First-principles data

amorphous InGaZnO4 quenched at 3 K/ps, In atom (bonded to 6 O; 2.84 Å from the defect) at interstitial H (charge -1; as H on metal; nearest metals In at 1.8 Å, Ga at 2.1 Å, Ga at 2.6 Å, Ga at 2.8 Å and Ga at 2.8 Å) / r²SCAN (remark: not checked against measurements; a learned potential made the glass; usually not the lowest form at this charge; includes a lasting rearrangement of the glass; without the cell's charged background, about 0.2 eV higher per unit of positive charge; with the core hole its sign may differ) / initial-state In 1s binding-energy shift (relative to its element's mean in the defect-free film) 0.58 eV / initial-state In 1s binding-energy shift (relative to the same atom without the defect) 0.04 eV
a-In–Ga–Zn–O with cation ratio In:Ga:Zn = 1:4:1, In atom (bonded to 5 O; 3.42 Å from the defect) at an O vacancy holding one H (charge +1; as H on metal; the missing O was bonded to 1 In and 2 Ga; nearest metals Ga at 1.7 Å, Ga at 1.9 Å, In at 2.2 Å, Ga at 3.4 Å and In at 3.4 Å) / r²SCAN (remark: not checked against measurements; a learned potential made the glass; without the cell's charged background, about 0.2 eV higher per unit of positive charge; with the core hole its sign may differ) / initial-state In 1s binding-energy shift (relative to its element's mean in the defect-free film) 0.66 eV / initial-state In 1s binding-energy shift (relative to the same atom without the defect) 0.30 eV
a-In–Ga–Zn–O with cation ratio In:Ga:Zn = 4:2:3, In atom (bonded to 5 O; 3.10 Å from the defect) at interstitial H (charge +1; as a hydroxyl; nearest metals Zn at 2.5 Å, In at 2.6 Å, In at 2.9 Å, In at 3.1 Å and Ga at 3.2 Å) / r²SCAN (remark: not checked against measurements; a learned potential made the glass; without the cell's charged background, about 0.2 eV higher per unit of positive charge; with the core hole its sign may differ) / initial-state In 1s binding-energy shift (relative to its element's mean in the defect-free film) 0.67 eV / initial-state In 1s binding-energy shift (relative to the same atom without the defect) 0.49 eV
non-crystalline In-Zn oxide of metal composition In:Zn = 1:1, In atom (bonded to 6 O; 3.62 Å from the defect) at interstitial H (charge -1; as H on metal; nearest metals Zn at 1.7 Å, In at 1.9 Å, Zn at 2.5 Å, Zn at 3.2 Å and In at 3.3 Å) / r²SCAN (remark: not checked against measurements; a learned potential made the glass; usually not the lowest form at this charge; without the cell's charged background, about 0.2 eV higher per unit of positive charge; with the core hole its sign may differ) / initial-state In 1s binding-energy shift (relative to its element's mean in the defect-free film) -0.28 eV / initial-state In 1s binding-energy shift (relative to the same atom without the defect) 0.05 eV
a-In–Ga–Zn–O with cation ratio In:Ga:Zn = 2:1:1, In atom (bonded to 6 O; 3.68 Å from the defect) at an O vacancy holding one H (charge -1; as H on metal; the missing O was bonded to 1 In and 2 Ga; nearest metals Ga at 1.9 Å, In at 2.0 Å, Ga at 2.7 Å, Zn at 3.1 Å and Zn at 3.3 Å) / r²SCAN (remark: not checked against measurements; a learned potential made the glass; it may ionize in a larger cell; metals trap two of the electrons, and in HSE06 such forms are almost never as stable as charge +1; without the cell's charged background, about 0.2 eV higher per unit of positive charge; with the core hole its sign may differ) / initial-state In 1s binding-energy shift (relative to its element's mean in the defect-free film) -0.02 eV / initial-state In 1s binding-energy shift (relative to the same atom without the defect) 0.02 eV
amorphous-phase In2O3, In atom (bonded to 5 O; 3.85 Å from the defect) at an O vacancy (charge 0; the missing O was bonded to 3 In; nearest metals In at 1.5 Å, In at 2.0 Å, In at 2.3 Å, In at 3.4 Å and In at 3.6 Å) / r²SCAN (remark: not checked against measurements; a learned potential made the glass; it may ionize in a larger cell; with the core hole its sign may differ) / initial-state In 1s binding-energy shift (relative to its element's mean in the defect-free film) 0.06 eV / initial-state In 1s binding-energy shift (relative to the same atom without the defect) 0.05 eV
non-crystalline In-Ga oxide of metal composition In:Ga = 3:1, In atom (neighbours O at 2.19, 2.21, 2.21, 2.22 and 2.23 Å; H at 1.78 Å; nearest metal In at 3.11 Å; 1.78 Å from the defect) at an O vacancy holding one H (charge -1; as H on metal; the missing O was bonded to 3 In and 1 Ga; nearest metals Ga at 1.3 Å, In at 1.7 Å, In at 2.6 Å, In at 2.6 Å and In at 3.7 Å) / r²SCAN (remark: not checked against measurements; a learned potential made the glass; metals trap two of the electrons, and in HSE06 such forms are almost never as stable as charge +1; without the cell's charged background, about 0.2 eV higher per unit of positive charge; with the core hole its sign may differ) / initial-state In 1s binding-energy shift (relative to its element's mean in the defect-free film) 0.13 eV / initial-state In 1s binding-energy shift (relative to the same atom without the defect) 0.05 eV
a-In–Ga–Zn–O with cation ratio In:Ga:Zn = 3:1:1, In atom (bonded to 5 O; 3.78 Å from the defect) at an O vacancy holding two H (charge +2; as one H on metal and a hydroxyl; the missing O was bonded to 1 In and 3 Zn; nearest metals In at 2.0 Å, Zn at 2.1 Å, Zn at 2.3 Å, Zn at 2.8 Å and Zn at 3.1 Å) / r²SCAN (remark: not checked against measurements; a learned potential made the glass; without the cell's charged background, about 0.2 eV higher per unit of positive charge; with the core hole its sign may differ) / initial-state In 1s binding-energy shift (relative to its element's mean in the defect-free film) 0.14 eV / initial-state In 1s binding-energy shift (relative to the same atom without the defect) 0.05 eV
a-In–Ga–Zn–O with cation ratio In:Ga:Zn = 2:1:3, In atom (with a share of the trapped electrons; neighbours O at 2.20, 2.28 and 2.34 Å; nearest metal Ga at 3.21 Å; 1.92 Å from the defect) at an O vacancy (charge 0; the missing O was bonded to 2 In, 1 Ga and 1 Zn; nearest metals In at 1.9 Å, In at 2.2 Å, Ga at 2.4 Å, Zn at 3.0 Å and Zn at 3.4 Å) / r²SCAN (remark: not checked against measurements; a learned potential made the glass; includes a lasting rearrangement of the glass; with the core hole its sign may differ) / initial-state In 1s binding-energy shift (relative to its element's mean in the defect-free film) 0.36 eV / initial-state In 1s binding-energy shift (relative to the same atom without the defect) 0.05 eV
a-In–Ga–Zn–O with cation ratio In:Ga:Zn = 1:3:2, In atom (bonded to 5 O; 2.49 Å from the defect) at interstitial H (charge +1; as a hydroxyl; nearest metals Zn at 2.5 Å, In at 2.5 Å, Ga at 2.5 Å, Zn at 2.6 Å and In at 2.7 Å) / r²SCAN (remark: not checked against measurements; a learned potential made the glass; without the cell's charged background, about 0.2 eV higher per unit of positive charge; with the core hole its sign may differ) / initial-state In 1s binding-energy shift (relative to its element's mean in the defect-free film) 0.54 eV / initial-state In 1s binding-energy shift (relative to the same atom without the defect) 0.23 eV
non-crystalline In-Zn oxide of metal composition In:Zn = 5:1, In atom (bonded to 6 O; 3.03 Å from the defect) at interstitial H (charge +1; as a hydroxyl; nearest metals In at 2.5 Å, In at 2.6 Å, In at 2.7 Å, In at 2.9 Å and In at 3.0 Å) / r²SCAN (remark: not checked against measurements; a learned potential made the glass; without the cell's charged background, about 0.2 eV higher per unit of positive charge; with the core hole its sign may differ) / initial-state In 1s binding-energy shift (relative to its element's mean in the defect-free film) -0.27 eV / initial-state In 1s binding-energy shift (relative to the same atom without the defect) -0.03 eV
a-In–Ga–Zn–O with cation ratio In:Ga:Zn = 5:1:6, In atom (bonded to 4 O and 1 H; to 5 O without the defect; 1.95 Å from the defect) at an O vacancy holding one H (charge +1; as H on metal; the missing O was bonded to 2 In and 2 Zn; nearest metals Zn at 2.2 Å, In at 2.2 Å, Zn at 2.6 Å, Zn at 2.6 Å and In at 2.7 Å) / r²SCAN (remark: not checked against measurements; a learned potential made the glass; without the cell's charged background, about 0.2 eV higher per unit of positive charge; with the core hole its sign may differ) / initial-state In 1s binding-energy shift (relative to its element's mean in the defect-free film) 0.71 eV / initial-state In 1s binding-energy shift (relative to the same atom without the defect) 0.42 eV
amorphous In-Ga-Zn oxide (In:Ga:Zn = 5:1:3), In atom (bonded to 6 O; 3.89 Å from the defect) at an O vacancy (charge +2; the missing O was bonded to 1 In, 1 Ga and 2 Zn; nearest metals Zn at 2.0 Å, Zn at 2.3 Å, In at 2.6 Å, Ga at 2.9 Å and Ga at 3.2 Å) / r²SCAN (remark: not checked against measurements; a learned potential made the glass; includes a lasting rearrangement of the glass; without the cell's charged background, about 0.2 eV higher per unit of positive charge; with the core hole its sign may differ) / initial-state In 1s binding-energy shift (relative to its element's mean in the defect-free film) -0.09 eV / initial-state In 1s binding-energy shift (relative to the same atom without the defect) -0.23 eV
non-crystalline In-Zn oxide of metal composition In:Zn = 1:5, In atom (neighbours O at 2.09, 2.18, 2.20, 2.22, 2.24 and 2.25 Å; nearest metal Zn at 2.79 Å), non-defective cell, melt-quench realization 1 / r²SCAN (remark: not checked against measurements; a learned potential made the glass) / initial-state In 1s binding-energy shift (relative to its element's mean in the defect-free film) -0.31 eV
a-In–Ga–Zn–O with cation ratio In:Ga:Zn = 3:1:2, In atom (with a share of the trapped electrons; neighbours O at 2.10, 2.24 and 2.34 Å; nearest metal Zn at 2.96 Å; 3.68 Å from the defect) at interstitial H (charge -1; as a hydroxyl; nearest metals Zn at 2.4 Å, Zn at 2.4 Å, In at 2.6 Å, In at 2.7 Å and In at 2.9 Å) / r²SCAN (remark: not checked against measurements; a learned potential made the glass; the structure isn't a minimum in HSE06; it may ionize in a larger cell; metals trap two of the electrons, and in HSE06 such forms are almost never as stable as charge +1; includes a lasting rearrangement of the glass; without the cell's charged background, about 0.2 eV higher per unit of positive charge; with the core hole its sign may differ) / initial-state In 1s binding-energy shift (relative to its element's mean in the defect-free film) 0.35 eV / initial-state In 1s binding-energy shift (relative to the same atom without the defect) 0.16 eV
amorphous In-Zn oxide (In:Zn = 1:3), In atom (bonded to 6 O; 3.64 Å from the defect) at an O vacancy holding one H (charge -1; as H on metal; the missing O was bonded to 3 In and 1 Zn; nearest metals In at 1.7 Å, Zn at 2.0 Å, Zn at 2.2 Å, Zn at 2.7 Å and Zn at 3.0 Å) / r²SCAN (remark: not checked against measurements; a learned potential made the glass; it may ionize in a larger cell; metals trap two of the electrons, and in HSE06 such forms are almost never as stable as charge +1; without the cell's charged background, about 0.2 eV higher per unit of positive charge; with the core hole its sign may differ) / initial-state In 1s binding-energy shift (relative to its element's mean in the defect-free film) -0.09 eV / initial-state In 1s binding-energy shift (relative to the same atom without the defect) 0.06 eV
a-In–Ga–Zn–O with cation ratio In:Ga:Zn = 1:3:6, In atom (neighbours O at 2.15, 2.18, 2.18, 2.18, 2.27 and 2.42 Å; nearest metal Zn at 3.14 Å; 2.69 Å from the defect) at interstitial H (charge +1; as a hydroxyl; nearest metals Zn at 2.5 Å, Zn at 2.7 Å, In at 2.7 Å, Zn at 2.7 Å and Ga at 2.8 Å) / r²SCAN (remark: not checked against measurements; a learned potential made the glass; includes a lasting rearrangement of the glass; without the cell's charged background, about 0.2 eV higher per unit of positive charge; with the core hole its sign may differ) / initial-state In 1s binding-energy shift (relative to its element's mean in the defect-free film) 0.67 eV / initial-state In 1s binding-energy shift (relative to the same atom without the defect) 0.45 eV
amorphous In-Ga oxide (In:Ga = 1:5), In atom (with a share of the trapped electrons; neighbours O at 2.09, 2.12 and 2.19 Å; nearest metal Ga at 2.48 Å; 2.64 Å from the defect) at interstitial H (charge -1; as a hydroxyl; nearest metals Ga at 2.3 Å, Ga at 2.4 Å, In at 2.6 Å, Ga at 2.8 Å and Ga at 3.0 Å) / r²SCAN (remark: not checked against measurements; a learned potential made the glass; metals trap two of the electrons, and in HSE06 such forms are almost never as stable as charge +1; without the cell's charged background, about 0.2 eV higher per unit of positive charge; with the core hole its sign may differ) / initial-state In 1s binding-energy shift (relative to its element's mean in the defect-free film) 0.19 eV / initial-state In 1s binding-energy shift (relative to the same atom without the defect) -0.23 eV
a-In–Ga–Zn–O with cation ratio In:Ga:Zn = 4:1:1, In atom (bonded to 5 O; to 4 O without the defect; 3.90 Å from the defect) at an O vacancy holding one H (charge +1; as H on metal; the missing O was bonded to 4 In; nearest metals In at 2.0 Å, In at 2.1 Å, In at 2.2 Å, In at 2.8 Å and In at 3.7 Å) / r²SCAN (remark: not checked against measurements; a learned potential made the glass; without the cell's charged background, about 0.2 eV higher per unit of positive charge; with the core hole its sign may differ) / initial-state In 1s binding-energy shift (relative to its element's mean in the defect-free film) 0.51 eV / initial-state In 1s binding-energy shift (relative to the same atom without the defect) -0.18 eV
a-In–Ga–Zn–O with cation ratio In:Ga:Zn = 2:1:2, In atom (with a share of the trapped electrons; neighbours O at 2.10, 2.12, 2.12 and 2.64 Å; nearest metal In at 2.88 Å; 3.46 Å from the defect) at an O vacancy holding one H (charge -1; as H on metal; the missing O was bonded to 2 In, 1 Ga and 1 Zn; nearest metals Zn at 1.9 Å, In at 2.0 Å, In at 2.5 Å, Ga at 2.6 Å and Zn at 3.2 Å) / r²SCAN (remark: not checked against measurements; a learned potential made the glass; metals trap two of the electrons, and in HSE06 such forms are almost never as stable as charge +1; without the cell's charged background, about 0.2 eV higher per unit of positive charge; with the core hole its sign may differ) / initial-state In 1s binding-energy shift (relative to its element's mean in the defect-free film) 0.20 eV / initial-state In 1s binding-energy shift (relative to the same atom without the defect) -0.01 eV
non-crystalline In-Ga oxide of metal composition In:Ga = 1:1, In atom (neighbours O at 2.07, 2.08, 2.16 and 2.27 Å; H at 1.89 Å; nearest metal Ga at 2.95 Å; 1.89 Å from the defect) at interstitial H (charge -1; as H on metal; nearest metals In at 1.9 Å, In at 2.0 Å, Ga at 2.6 Å, In at 2.9 Å and Ga at 3.4 Å) / r²SCAN (remark: not checked against measurements; a learned potential made the glass; usually not the lowest form at this charge; includes a lasting rearrangement of the glass; without the cell's charged background, about 0.2 eV higher per unit of positive charge; with the core hole its sign may differ) / initial-state In 1s binding-energy shift (relative to its element's mean in the defect-free film) 0.34 eV / initial-state In 1s binding-energy shift (relative to the same atom without the defect) 0.01 eV
a-In–Ga–Zn–O with cation ratio In:Ga:Zn = 3:2:1, In atom (bonded to 6 O; 3.80 Å from the defect) at an O vacancy holding one H (charge -1; as H on metal; the missing O was bonded to 3 In and 1 Ga; nearest metals Ga at 1.6 Å, In at 1.7 Å, In at 2.3 Å, In at 2.5 Å and Ga at 3.7 Å) / r²SCAN (remark: not checked against measurements; a learned potential made the glass; it may ionize in a larger cell; metals trap two of the electrons, and in HSE06 such forms are almost never as stable as charge +1; without the cell's charged background, about 0.2 eV higher per unit of positive charge; with the core hole its sign may differ) / initial-state In 1s binding-energy shift (relative to its element's mean in the defect-free film) -0.03 eV / initial-state In 1s binding-energy shift (relative to the same atom without the defect) -0.05 eV
a-In–Ga–Zn–O with cation ratio In:Ga:Zn = 2:2:1, In atom (bonded to 6 O; 4.00 Å from the defect) at interstitial H (charge -1; as a hydroxyl; nearest metals Zn at 2.4 Å, In at 2.7 Å, In at 2.8 Å, Ga at 2.9 Å and In at 3.1 Å) / r²SCAN (remark: not checked against measurements; a learned potential made the glass; metals trap two of the electrons, and in HSE06 such forms are almost never as stable as charge +1; without the cell's charged background, about 0.2 eV higher per unit of positive charge; with the core hole its sign may differ) / initial-state In 1s binding-energy shift (relative to its element's mean in the defect-free film) 0.15 eV / initial-state In 1s binding-energy shift (relative to the same atom without the defect) -0.19 eV